First-principles data

We ran HSE06 on a complex of Ga at the Si position and N at the O position (GaSi–NO) in low quartz (SiO$_{2}$) (charge +1, spin 1/2, about C1 symmetry, nucleus: O with 1 Si at 1.60 Å and 1 Ga at 1.77 Å, 2.67 Å from the atom with the most spin) and found that its oxygen-17 hyperfine interaction tensor eigenvalue closest to zero is -4.71 MHz, its intermediate-magnitude principal value of the ¹⁷O hyperfine tensor is -5.22 MHz, its largest-magnitude principal value of the ¹⁷O hyperfine tensor is -10.5 MHz and its core spin-polarisation contribution to A$_{iso}$(¹⁷O) is 1.15 MHz.

We ran HSE06 on Fe at the Hf position (FeHf) in monoclinic HfO$_{2}$ (charge +2, spin 3, about C1 symmetry, nucleus: O with 1 Fe at 2.04 Å and 3 Hf at 2.11 to 2.22 Å, 2.04 Å from the atom with the most spin) (remark: a lower, rearranged state exists) and found that its oxygen-17 hyperfine interaction tensor eigenvalue closest to zero is -8.54 MHz, its intermediate-magnitude principal value of the ¹⁷O hyperfine tensor is -8.62 MHz, its largest-magnitude principal value of the ¹⁷O hyperfine tensor is -17.5 MHz and its core spin-polarisation contribution to A$_{iso}$(¹⁷O) is 2.74 MHz.